{"compound": "CdI2-type HfS2", "system": "2D sheet, 2 layers", "method": "DFT (LDA)", "hole effective mass (harmonic mean over directions) [mₑ]": 0.240}
{"compound": "In3GaAl2N6", "space_group": "P1, no. 1", "system": "neutral V_{In} (site 3 of 3), 24-atom cell", "method": "DFT-r2SCAN", "calculated widest DOS gap near the Fermi level EF [eV]": 0.443, "calculated energy gap between occupied and unoccupied states [eV]": 0.443}
{"compound": "CdMgSSe (11-20)", "space_group": "R3m, no. 160", "system": "4.2 Å film", "method": "HSE06@PBE", "calculated Eg [eV]": 3.5}
{"compound": "MoCSi", "space_group": "I4mm", "system": "Ga substituting for C, 1 in 9", "method": "DFT-r2SCAN", "a-axis length [Å]": 2.984, "lattice parameter c [Å]": 8.688, "mean dopant–neighbour distance over the 4 closest atoms [Å]": 2.578, "ΔV/V (per-atom volumes) [%]": 2.729}
{"compound": "TiMoSe4", "space_group": "P-6m2", "system": "neutral Se vacancy (next to 3 Ti), 24-atom cell", "method": "optB88-vdW", "density of states within about 0.4 eV of the Fermi energy [states/eV per atom]": 0.304}
{"compound": "CaZn2Cu3", "space_group": "Cmmm", "method": "vdW-DF-cx", "density of states within about 0.4 eV of the Fermi energy [states/eV per atom]": 0.434}
{"compound": "ordered Ge1.5Si1.5C", "space_group": "Pmm2, no. 25", "system": "B_{Ge} (site 5 of 6), 16.7% B", "method": "PBEsol+D3(BJ)", "remark": "doubtful: the average over energy may be far from the value at the Fermi level itself, and can even change the other way", "density of states within about 0.4 eV of the Fermi energy [states/eV per atom]": 0.160}
{"compound": "AuIn2", "space_group": "P4/nmm", "method": "DFT (LDA)", "remark": "doubtful", "density of states within about 0.4 eV of the Fermi energy [states/eV per atom]": 0.370}
{"compound": "AgZn2", "space_group": "P6_3/mmc, no. 194", "system": "Ga_{Zn} (6-fold site), 4.17% Ga", "method": "DFT-PBEsol", "remark": "doubtful: the k-mesh, or the interpolation on it, may be too coarse", "density of states within about 0.4 eV of the Fermi energy [states/eV per atom]": 0.189}
{"compound": "PtNiGeSi (0 1 0)", "space_group": "Pmc2_1, no. 26", "system": "17.9 Å film", "method": "DFT-r2SCAN", "electron work function [eV]": 4.7}
{"compound": "MgAl7", "space_group": "R-3m, no. 166", "method": "revPBE+D3(BJ)", "density of states within about 0.4 eV of the Fermi energy [states/eV per atom]": 0.360}
{"compound": "elpasolite Cs2NaInCl6 (1 1 0)", "system": "11.1 Å film", "method": "HSE06@PBE", "ionization energy [eV]": 7.8}
{"compound": "Sc2Al (10-10)", "space_group": "P6_3/mmc, no. 194", "system": "12.7 Å film", "method": "DFT-PBE", "density of states within about 0.2 eV of the Fermi energy [states/eV per atom]": 1.015}
{"compound": "CdMg4SeTe4", "space_group": "R-3m, no. 166", "system": "Sb_{Mg} (next to 6 Te), 6.25% Sb", "method": "DFT (LDA)", "density of states within about 0.4 eV of the Fermi energy [states/eV per atom]": 0.099}
{"compound": "ZrSiO4", "space_group": "P321, no. 150", "method": "DFT-PBE", "a-axis length [Å]": 5.362, "lattice parameter c [Å]": 9.990, "mass per unit volume [g/cm³]": 2.447, "average nearest-neighbour interatomic distance [Å]": 1.765, "average distance d_avg from Zr to the 4 nearest atoms [Å]": 1.960, "expt.": "ZrSiO4 (zircon, I41/amd): density = 4.6 g/cm³ (298 K)"}
{"compound": "HfO2 (0 0 1)", "space_group": "Pbca, no. 61", "system": "5.1 Å film", "method": "DFT-PBE", "ionization energy [eV]": 7.3}
{"compound": "orthorhombic NiGe (0 0 1)", "space_group": "Pnma, no. 62", "system": "5.7 Å film", "method": "BLYP", "electron work function [eV]": 3.9}
{"compound": "In3AlGa2P3As3 (0 1 0)", "space_group": "Cm, no. 8", "system": "18.3 Å film", "method": "r²SCAN+D3(BJ)", "ionization energy [eV]": 5.1}
{"compound": "ilmenite-type LiTaO3 (11-20)", "system": "5.3 Å film", "method": "HSE06@PBE", "electron affinity [eV]": 2.4}
{"compound": "Mo2Te3S", "space_group": "Cm", "system": "sheet, 3 layers", "method": "DFT (LDA)", "remark": "doubtful", "electron affinity [eV]": 4.0}
{"compound": "GeCSi6", "space_group": "Pm, no. 6", "method": "rSCAN", "density of states within about 0.4 eV of the Fermi energy [states/eV per atom]": 0.069}
{"compound": "ordered Sn0.3Ge0.3Si0.4", "space_group": "Imm2, no. 44", "method": "DFT-PBE", "a-axis length [Å]": 4.174, "length of lattice vector b [Å]": 4.175, "lattice parameter c [Å]": 29.59}
{"compound": "Sr2ZrTiO6", "space_group": "Fm-3m, no. 225", "method": "DFT-r2SCAN", "mass per unit volume [g/cm³]": 5.228, "average nearest-neighbour interatomic distance [Å]": 2.143, "a-axis length [Å]": 8.049, "average distance d_avg from Sr to the 12 nearest atoms [Å]": 2.846}
{"compound": "TaSi", "space_group": "Fm-3m, no. 225", "method": "optB88-vdW", "density of states within about 0.4 eV of the Fermi energy [states/eV per atom]": 0.598}